Calculated properties

At the DFT-PBEsol level, the band of the rock of CH3 bonded to N (mixed with the antisymmetric deformation of CH3 bonded to N; the highest in wavenumber of 4 such; one mode per cell) at the reacting site after the step SiMe3(NMe2) → SiMe3* + NMe2* on siloxane-terminated α-quartz SiO₂(0001) (supercell cross-section 1.4 nm²) (remark: not checked against measurements; the product may have lower forms; rough, from few k-points) shows a sum of the two in-plane components of the infrared intensity per cell of 16 km/mol.